formula & symmetry & theory & remark & harmonic mean of the directional hole effective masses [m0] \\
\hline
C$_{17}$H$_{15}$NO$_{4}$ & P1 & r²SCAN+D3(BJ) & doubtful & 5.607 \\